First-principles data

Task: estimate the transition-state theory on rev-vdW-DF2//r2SCAN+rVV10 result for the reaction [C2H2N3]* + Hf(NMe2)4 → NMe2* + [C2H2N3]Hf(NMe2)3 (Hf(NMe2)4 = tetrakis(dimethylamido)hafnium) at a full inhibitor layer of 1,2,4-triazole (bound by triazole + OH* → C2H2N3* + H2O; 3.4 per nm²) on amorphous SiO$_{2}$ surface with an OH density of 4.1 nm⁻² (lateral cell area 1.45 nm², under 10 Pa of gas) (remark: not checked against measurements; from a constrained structure, not a true saddle; one patch of a glass that a learned potential made; the slab has a lower form; with estimated vibrations).
Answer: activation energy of the reaction from the adsorbed state, from the local Arrhenius slope at 250 °C 0.86 eV, log k (base 10, k in s⁻¹) for the surface reaction from the adsorbed state at 250 °C 4.9, lg(k$_{rev}$/s⁻¹), T = 250 °C -2.0 and log10 of the probability of reaction per gas-surface collision at 250 °C -9.3

Q: What does transition-state theory on r2SCAN+rVV10 give for the reaction [C4H9O3P]H* + Ru(EtCp)2 → [C4H9O3P]Ru(EtCp)* + EtCpH (Ru(EtCp)2 = bis(ethylcyclopentadienyl)ruthenium) at a full inhibitor layer of butylphosphonic acid (bound by BuPO3H2 + OH* → PC4H10O3* + H2O; 5.4 per nm²), less one molecule per cell, on amorphous Al2O3 with 7.2 OH per nm² (1.11 nm² cell, gas at 10 Pa) (remark: not checked against measurements; one patch of a glass that a learned potential made; the reference layer relaxed to a lower form; the slab has a lower form; with estimated vibrations)?
A: The activation energy of the reaction from the adsorbed state, from the local Arrhenius slope at 250 °C is 2.29 eV, the log10 A (s⁻¹), reaction from the adsorbed state, 250 °C is 11.9, the log k (base 10, k in s⁻¹) for the surface reaction from the adsorbed state at 250 °C is -10.2, the lg(k$_{rev}$/s⁻¹), T = 250 °C is 5.7, the activation energy from the local Arrhenius slope for gaseous product desorption at 250 °C is 0.64 eV and the log₁₀ of the Arrhenius prefactor for desorption of the gaseous reaction product, in s⁻¹, at 250 °C is 16.9.

Task: estimate the transition-state theory on r2SCAN+rVV10 result for the reaction N-H* + MoO2Cl2 → N-MoO2Cl* + HCl at a full inhibitor layer of benzenethiol (bound by PhSH + NH2* → C6H5S* + NH3; 3.4 per nm²), less one molecule per cell, on amorphous Si3N4 with 4.3 NH2 and 4.3 NH per nm² (1.16 nm² cell, gas at 10 Pa) (remark: not checked against measurements; its edge-sharing tetrahedra may be unusually reactive; one patch of a glass that a learned potential made; the slab has a lower form; with estimated vibrations).
Answer: activation energy of the reaction from the adsorbed state, from the local Arrhenius slope at 400 °C 1.35 eV, log10 A (s⁻¹), reaction from the adsorbed state, 400 °C 13.2, log k (base 10, k in s⁻¹) for the surface reaction from the adsorbed state at 400 °C 3.1 and log10 of the probability of reaction per gas-surface collision at 400 °C -6.1

Q: What does transition-state theory on rev-vdW-DF2//r2SCAN+rVV10 give for the reaction HfCp(OMe)3 → C8H13HfO3* + H* (by C-H scission; HfCp(OMe)3 = (cyclopentadienyl)trimethoxohafnium) at a full inhibitor layer of aniline (bound by aniline → C6H6N* + ½ H2; 1.9 per nm²) on clean Ru(0001) (lateral cell area 1.57 nm², under 10 Pa of gas) (remark: not checked against measurements; with estimated vibrations)?
A: The activation energy of the reaction from the adsorbed state, from the local Arrhenius slope at 250 °C is 0.40 eV, the log k (base 10, k in s⁻¹) for the surface reaction from the adsorbed state at 250 °C is 9.3, the lg(k$_{rev}$/s⁻¹), T = 250 °C is 5.5 and the log10 of the probability of reaction per gas-surface collision at 250 °C is -5.2.